DFT results

## anatase-type SnO2, (001)-plane biaxial strain: +1.2%
HSE06@PBE results
theoretical E_gap: 3.15 eV
experiment: unstrained SnO2 (tetragonal): band gap = 3.6 eV (bulk value)

## Bi1 Sb1 Se1 Te2 (R3m, no. 160), (0001)-plane biaxial strain: +0.75%
revPBE+D3(BJ) results
remark: doubtful: the gap is so narrow that the bands may be crossed or inverted
theoretical E_gap: 0.13 eV

## 6H-GeC, initial symmetry P63mc, configuration 2
PBE0@PBE results
theoretical E_gap: 3.54 eV

## ordered MoSe1.75Te0.25 (Pm, no. 6), +4.5% (001) biaxial strain, out-of-plane dimension fixed
HSEsol results
theoretical E_gap: 0.71 eV

## rhombohedral perovskite LaAlO3
GW (G0W0@PBE) results
theoretical E_gap: 5.83 eV
experiment: band gap = 5.6 eV (perovskite)

## ScNbPb2F6 (Amm2)
DFT-LDA results
theoretical E_gap: 0.00 eV

## fluorite-type CoSi2
rev-vdW-DF2 results
theoretical E_gap: 0.00 eV

## Br2 Cs4 F1 H1 (Cmmm, no. 65), (010)-plane biaxial strain: -3.6%
HSEsol results
theoretical E_gap: 4.22 eV

## ordered Hf0.5Zr0.5O2 (Pc, no. 7), uniaxial [010] strain of -2%
HSE06@PBE results
theoretical E_gap: 5.94 eV

## Co3 Pd1 (P-6m2, no. 187)
WC results
theoretical E_gap: 0.00 eV

## Ga3PAsSb (Imm2)
GGA-PBE results
remark: doubtful: the gap is so narrow that the bands may be crossed or inverted
theoretical E_gap: 0.09 eV

## Si4 Ti1 W1 Zr2 (Pm, no. 6)
DFT-LDA results
theoretical E_gap: 0.00 eV